First-principles data

When KTlAu<sub>2</sub>Te<sub>2</sub> (P-3m1) is calculated with HSE06, the N(E) within ~0.2 eV of E<sub>F</sub> is 0.032 states/eV per atom.
We ran r2SCAN+SOC on a neutral Ag-on-Sb antisite in Au2AgInSb (P3m1) (30-atom cell) and found that its N(E) within ~0.4 eV of E<sub>F</sub> is 0.337 states/eV per atom.
When a substitutional As impurity at the Ge site (AsGe) (6-fold site) in HfGe<sub>2</sub> (C2/c) (1 in 20) is calculated with r2SCAN, the unit cell dimension a is 3.794 Å, the b-axis length is 15.06 Å, the unit cell dimension c is 3.750 Å, the mean dopant–neighbour distance over the 6 closest atoms is 2.724 Å and the atomic volume change ΔΩ/Ω<sub>0</sub> is 0.344 %.
We ran PBEsol on neutral antisite Mo on the W sublattice (MoW) in TaW<sub>2</sub>Mo<sub>5</sub> (I4/mmm) (32-atom cell, from the pure elements) and found that its formation energy is 0.04 eV.
We ran optB88-vdW on the (100) Ba<sub>3</sub>Sr<sub>2</sub>Ca surface (Cmmm) (16.6 Å film) (remark: doubtful: it includes the strain energy of another functional's geometry) and found that its surface energy γ is 0.38 J/m².
We ran vdW-DF on a neutral Sr vacancy in Sr2IrZn7 (P-4m2) (30-atom cell, from the pure elements) (remark: doubtful: it includes the strain energy of another functional's geometry) and found that its formation energy is 3.46 eV.
When the neutral In vacancy (VIn) in Pd<sub>5</sub>In (R32) (24-atom cell) is calculated with r2SCAN, the N(E) within ~0.4 eV of E<sub>F</sub> is 1.308 states/eV per atom.
When neutral antisite Nb on the Ni sublattice (NbNi) in Nb<sub>2</sub>PtNi (I4/mmm) (36-atom cell) is calculated with r2SCAN+rVV10, the N(E) within ~0.4 eV of E<sub>F</sub> is 0.727 states/eV per atom.
When a substitutional Mg impurity at the Si site (MgSi) (site 2 of 2) in SiO<sub>2</sub> (P-1) (1 in 12) is calculated with PBEsol+SOC, the calculated largest eigenvalue gap in the neighborhood of the Fermi level is 4.813 eV and the calculated energy gap between occupied and unoccupied states is 0.207 eV. When undoped SiO2 (phase not stated) is measured, the band gap is 9.0 eV (indirect).
We ran PBEsol on a (100) slab of Sc<sub>5</sub>GeS<sub>5</sub> (about 11 Å thick (on the ordered crystal's own axes), with Y for the outermost Sc) and found that its E<sub>vac</sub> − E<sub>F</sub> is 3.37 eV.
We ran r2SCAN+D3(BJ) on a nanosheet of Re<sub>2</sub>SSe<sub>2</sub>Te (P-1) (2 layers) and found that its calculated smallest direct gap is 1.388 eV.
When the (101) Pt<sub>4</sub>NiAg surface (P4/mmm) (8.0 Å film) is calculated with HISS, the N(E) within ~0.2 eV of E<sub>F</sub> is 0.312 states/eV per atom, the spin polarization around the Fermi energy is -11.03 % and the largest local spin magnetic moment μ<sub>spin</sub> is 1.532 μ_B.
When the neutral N vacancy (VN) in ScNiNO (Pmmm) (32-atom cell) is calculated with vdW-DF2, the N(E) within ~0.4 eV of E<sub>F</sub> is 0.310 states/eV per atom, the total magnetic moment per cell is 0.002 μ_B and the largest local spin magnetic moment μ<sub>spin</sub> is 1.063 μ_B.
We ran LDA on the neutral N vacancy (VN) (site 1 of 3) in Ga<sub>6</sub>N<sub>3</sub>P<sub>2</sub>As (Pm) (24-atom cell) and found that its N(E) within ~0.4 eV of E<sub>F</sub> is 0.127 states/eV per atom.
When a nanosheet of InGaSTe (P-3m1) (1 layer) is calculated with LDA (remark: doubtful), the IP is 5.24 eV.
We ran rev-vdW-DF2 on a nanosheet of ZnPS<sub>3</sub> (R-3) (1 layer) (remark: doubtful: it includes the strain energy of another functional's geometry) and found that its enthalpy of formation is -0.46 eV/atom.
When a sheet of SbGaTe3 (P21/m) (1 layer) is calculated with LDA, the electron affinity χ is 4.80 eV.
When the (10-10) Hf<sub>6</sub>In<sub>2</sub>N surface (P-3m1) (10.8 Å film) is calculated with HSE06, the E<sub>vac</sub> − E<sub>F</sub> is 4.13 eV.
We ran r2SCAN+SOC on the (010) Sc<sub>2</sub>InN<sub>3</sub> surface (Pmmn) (6.8 Å film) and found that its calculated smallest direct gap is 1.822 eV.
We ran PET-OMat-S (machine-learned potential) on Ca substituting for Ba (17-fold site) in Ba3Ag8Ga3 (P-1) (1 in 6) and found that its substitution energy E<sub>sub</sub> is -0.22 eV.
When the (001) Sc<sub>3</sub>BiTe<sub>2</sub> surface (Immm) (18.6 Å film) is calculated with HSE12s, the N(E) within ~0.2 eV of E<sub>F</sub> is 0.616 states/eV per atom.
We ran rev-vdW-DF2 on a neutral Cu interstitial defect (Cu<sub>i</sub>) in Pb<sub>4</sub>SnS<sub>5</sub> (C2/m) (30-atom cell, from the pure elements) (remark: doubtful: it includes the strain energy of another functional's geometry) and found that its formation energy is 1.81 eV.
When the (010) ordered InP<sub>0.5</sub>As<sub>0.5</sub> surface (Cm) (4.2 Å film) is calculated with HSE06, the surface energy γ is 0.48 J/m².
We ran HSE06 on a neutral Ni-on-Ge antisite in SrNiSn2Ge (I4mm) (25-atom cell, from the pure elements) (remark: doubtful: it includes the strain energy of another functional's geometry) and found that its formation energy is 0.85 eV.